Simulation summary

crystal; symmetry; method; calculated electronic band gap [eV]; experiment
CdI2-type tin(IV) selenide; -; hybrid DFT (HSE06); 1.30; band gap 1.0 eV (CdI2 type (C6), indirect)
LiNi4Zn4GaGe2; Imma; hybrid DFT (HSE06); 0.00; -
Zn15Sr8SiP16; P3m1; LAK; 0.00; -
GeSiB5; Cm; DD-RSH-CAM with spin-orbit coupling; 2.01; -
CdBa2O3; Immm; hybrid DFT (HSE06); 1.79; -
Hf12CsSb4Te4; Cmmm; r2SCAN+rVV10; 0.00; -
Zn16Si16PN31; P1; r2SCANh; 3.85; -
SrCaLaBiO6; Pc; hybrid DFT (HSE06); 3.91; -
Zn2CdHg5S8; P-42m; G0W0 with spin-orbit coupling; 1.14; -
TlBO3; C2/c; hybrid DFT (HSE06); 2.57; -
Ir2Ga2Sn; P-4c2; hybrid DFT (HSE06); 0.00; -
ReCu2Cl6; P21/c; hybrid DFT (HSE06); 2.35; -
GaRbSe3; C2/m; hybrid DFT (HSE06); 2.25; -
AlHgCuTe3; C222; hybrid DFT (HSE06); 1.22; -
Bi3O7As; R3m; DFT (r2SCAN); 2.71; -
IrBa5O8; P-1; DFT (r2SCAN); 1.04; -